Calculated properties

According to DFT (r2SCAN), the nearest metal to an H on metal at an O vacancy holding one H (charge +1) in a-InGaZnO4 (remark: such values missed their lab check; a learned potential made the glass; some sites aren't minima in HSE06; some sites include a lasting rearrangement of the glass) has a magnitude of the ⁶⁷Zn quadrupole coupling constant C_Q, averaged over 17 sites where the metal is Zn of 21.5 MHz, a ⁶⁷Zn NMR quadrupolar coupling magnitude abs(C_Q), lowest of 17 Zn sites of 7.8 MHz, a maximum absolute nuclear quadrupole coupling constant C_Q of zinc-67 among 17 sites where that atom is zinc of 53.9 MHz, a 1σ spread in the magnitude of C_Q(⁶⁷Zn) across 17 Zn sites of 9.8 MHz, a size of the quadrupole coupling C_Q of ⁶⁷Zn (mean over the 12 sites where it's bonded to 3 O and 1 H) of 20.8 MHz and a size of the quadrupole coupling C_Q of ⁶⁷Zn (mean over the 4 sites where it's bonded to 4 O and 1 H) of 15.7 MHz.

According to DFT (r2SCAN), a metal with a share of the trapped electrons at an O vacancy holding one H (charge -1; with two electrons trapped on metals) in amorphous Ga-Zn oxide (Ga:Zn = 1:5) (remark: such values missed their lab check; a learned potential made the glass; some sites may ionize in a larger cell; most sites are probably less stable than at charge +1) has a magnitude of the ⁶⁷Zn quadrupole coupling constant C_Q, averaged over 9 sites where the metal is Zn of 25.1 MHz, a ⁶⁷Zn NMR quadrupolar coupling magnitude abs(C_Q), lowest of 9 Zn sites of 9.7 MHz, a maximum absolute nuclear quadrupole coupling constant C_Q of zinc-67 among 9 sites where that atom is zinc of 46.7 MHz and a 1σ spread in the magnitude of C_Q(⁶⁷Zn) across 9 Zn sites of 13.7 MHz.